Calculated properties

| Crystal | System | Functional | Remark | Result |
|---|---|---|---|---|
| unfunctionalized RuO2(110) | ordered monolayer of the thiol C6H6S (R-SH → RS* + H*, R = phenyl, H* on a surface anion) | r2SCAN+rVV10 on rev-vdW-DF2 geometries | this kind of calculation missed its lab check; r2SCAN+rVV10's magnetism here may be an artefact; at one density or more, without spin, though the layer may be magnetic | packing density with the lowest energy per molecule among 2.55, 3.4 and 5.1 2.55 molecules/nm² |
| clean Al(111) | ordered monolayer of the alkyne C12H5F17 (R-C≡CH → RCC* + ½ H2, R = 1H,1H,2H,2H-perfluorodecyl) | BEEF-vdW on rev-vdW-DF2 geometries | this kind of calculation missed its lab check | packing density with the lowest energy per molecule among 2.42, 2.9 and 3.63 3.63 molecules/nm² |